DFT results

Crystal	Symmetry	Case	Functional	Remark	Result
reaction [GeF(OH)4]⁻ + HF ⇌ [GeF2(OH)3]⁻ + H2O in aqueous solution	-	-	DLPNO-CCSD(T)/CBS//B3LYP-D4 plus ωB97M-V/SMD solvation with no outer waters	not checked against measurements, and ωB97M-V/SMD's mean absolute error on binding constants is 8.1 log units	decadic logarithm of Keq at 25 °C 9.3
free pair of neutral cadmium and tantalum atoms	-	b = 0 trajectory on the lowest electronic state found, as a function of relative translational energy	scalar-relativistic ωB97M-V	not checked against measurements; lacks spin-orbit coupling, which matters here	closest-approach distance at 1 eV 2.357 Å; closest-approach distance at 3 eV 2.123 Å; closest-approach distance at 10 eV 1.810 Å; closest-approach distance at 30 eV 1.516 Å; closest-approach distance at 100 eV 1.216 Å
Pca2₁ HfO2 with 6.25% Ce on the cation sites	-	Hf30Ce2O64 SQS (one configuration), (111) film strained biaxially by +1%, collective polarization reversal, anions crossing the cation planes, Pbcm-mediated	GGA-PBEsol	not checked against measurements	ΔEsw (switching barrier) 172.9 meV per formula unit; energy difference between the reversed and initial states at fixed dopant positions -3.0 meV per formula unit; switched charge density along c divided by two (Ps) 70.6 μC/cm²
amorphous InGaZnO_x (In/Ga/Zn molar ratio 2/1/1)	-	Zn atom (bonded to 4 O; to 3 O without the defect; 2.42 Å from the defect) at interstitial H (charge -1; as a hydroxyl; nearest metals Zn at 2.4 Å, Ga at 2.9 Å, In at 2.9 Å, In at 2.9 Å and In at 3.0 Å)	r²SCAN	such values missed their lab check; a learned potential made the glass; it may ionize in a larger cell; metals trap two of the electrons, and in HSE06 such forms are almost never as stable as charge +1	zinc-67 quadrupolar coupling C_Q 49.4 MHz; quadrupolar asymmetry parameter ηQ 0.13
Si-N bond breaking by H2O (aqueous, Si3N4 cluster model Si(NH2)2F-NHSiH3)	-	no further explicit waters, etchant at 1 mol/L, associative path	LC-ωPBE-D3(BJ)/SMD//B3LYP-D4	this method missed its lab check; probably overstates the barrier, as another protonated group would leave first; ωB97M-V's Si-N barriers are far below those from measured etch rates	Δ‡G at 25 °C (greatest increase from the reactants or any preceding local minimum) 113.8 kJ/mol; decadic logarithm of the Eyring–Polanyi rate per bond in s⁻¹ at 25 °C in neat water -7.1
polar orthorhombic (Pca21) Hf0.5Zr0.5O2 with Lu on 12.5% of the cation sites and Nb on 12.5% of the cation sites	-	stress-free, one Hf12Zr12Lu4Nb4O64 SQS, monodomain, 1 = long axis, 3 = polarization direction with fluorite as the nonpolar reference	GGA-PBEsol	not checked against measurements	piezoelectric tensor component e33 -1.50 C/m2; piezoelectric tensor component e31 -1.93 C/m2; piezoelectric tensor component e32 -1.69 C/m2; piezoelectric tensor component e15 -0.31 C/m2; piezoelectric tensor component e24 0.79 C/m2
SO2(OH)⁺ + H + 2e⁻ channel in electron ionization of gaseous SO(OH)2	-	parent molecule: sulfurous acid	B2GP-PLYP-D3(BJ)//ωB97X-D3(BJ)	not checked against measurements	minimum energy thermochemically required for the reaction at 0 K 13.15 eV
S-substitutional Ge in freestanding ML 1T-SnS2	-	-	r2SCAN+rVV10 + spin-orbit coupling	the same atoms are lower as another defect; one charge is never the lowest in HSE06 (negative U); such values missed their lab check	(2+/+) defect level above the top of the valence band 0.72 eV; (2+/+) defect level below the bottom of the conduction band 1.23 eV; defect level ε(+2/+1) with respect to the vacuum level -6.39 eV
clean (110) facet of W	-	reaction HfCp(NMe2)3 → C11H22HfN3* + H* (by C-H scission; HfCp(NMe2)3 = (cyclopentadienyl)tris(dimethylamido)hafnium) at a full inhibitor layer of butylphosphonic acid (bound by BuPO3H2 → PC4H10O3* + ½ H2; 5.4 per nm²), cell footprint 1.48 nm², gas pressure set to 10 Pa	transition-state theory on optB88-vdW//r2SCAN+rVV10	not checked against measurements; a surface atom is drawn up, over an unknown barrier; from a constrained structure, not a true saddle; with estimated vibrations	log k (base 10, k in s⁻¹) for the surface reaction from the adsorbed state at 250 °C -86.3
iron	Im-3m, #229	pure shear stress on the (110) plane in the [1-11] direction	GGA-PBEsol	-	net magnetisation per cell of 1 atoms at 17.5% shear deformation 2.18 Bohr magnetons; net magnetisation per cell of 1 atoms at 21% shear deformation 2.2 Bohr magnetons
amorphous In-Ga oxide (In:Ga = 1:1)	-	108 O atoms, defect-free, quenched sample 3	HSE06 on r2SCAN geometries	such values missed their lab check; a learned potential made the glass	overall mean magnitude of the ¹⁷O NMR quadrupolar coupling C_Q 4.36 MHz; mean abs(C_Q) of ¹⁷O (73 sites, O–metal CN = 3) 5.23 MHz; mean abs(C_Q) of ¹⁷O (34 sites, O–metal CN = 4) 2.58 MHz
amorphous InGaZnO_x (In/Ga/Zn molar ratio 2/1/2)	-	Zn atom (neighbours O at 1.97, 1.97, 1.98 and 2.03 Å; nearest metal Ga at 2.91 Å; 4.94 Å from the defect) at an O vacancy (charge +1; the missing O was bonded to 1 In, 1 Ga and 1 Zn; nearest metals Ga at 1.8 Å, Zn at 1.9 Å, In at 2.4 Å, Zn at 3.3 Å and Zn at 3.4 Å)	LAK on r2SCAN geometries	not checked against measurements; a learned potential made the glass; the isotropic part lacks core polarization; this form is never the stable one in HSE06	zinc-67 isotropic hyperfine constant 16.0 MHz; smallest-magnitude principal value of the ⁶⁷Zn hyperfine tensor 14.8 MHz; ⁶⁷Zn HFC tensor principal value of intermediate magnitude 15.3 MHz; principal value of A(⁶⁷Zn) with the largest magnitude 17.9 MHz
the reaction SiF* → F* + Si* on Si-terminated hexagonal MoSi2(10-11)	-	-	harmonic transition-state theory on r2SCAN+rVV10//rev-vdW-DF2	the same calculation in rev-vdW-DF2 missed its lab check on barriers	log10 k_fwd (s⁻¹) at 200 °C -0.2; log10 k_fwd (s⁻¹) at 300 °C 2.0; log10 k_fwd (s⁻¹) at 400 °C 3.6; log10 of the reverse rate constant in s⁻¹ at 300 °C, per site at unit coverages 2.6
BuOH adsorbed on Si0.5Ge0.5(100)-(2×1), with one H on each dimer atom	-	undissociated, 0.82 molecules/nm²	HSE06-D3//r2SCAN+rVV10	not checked against measurements; one random arrangement of the alloy	adsorption energy (negative if bound) -0.47 eV
Ca and Ti co-doped wurtzite AlN (16.7% and 16.7% of cation sites, respectively)	-	zero stress, one Al32Ca8Ti8N48 SQS supercell, coherent switching path through the planar layered-hexagonal structure	r2SCAN+rVV10	this method missed its lab check; real films switch at far lower fields	forward intrinsic coercive field (maximum-slope estimate from the switching path) 22.8 MV/cm; intrinsic coercive field for backward switching, from the steepest slope of the energy path 20.3 MV/cm
amorphous In-Zn oxide (In:Zn = 1:1)	-	O atom (bonded to 2 In and 2 Zn; 2.86 Å from the defect) at an O vacancy holding one H (charge +1; as H on metal; the missing O was bonded to 2 In and 1 Zn; nearest metals Zn at 1.9 Å, In at 1.9 Å, In at 2.1 Å, Zn at 3.4 Å and Zn at 3.5 Å)	r²SCAN	such values missed their lab check; a learned potential made the glass	¹⁷O quadrupole coupling C_Q (eQV_zz/h) -2.74 MHz; quadrupolar asymmetry parameter ηQ 0.76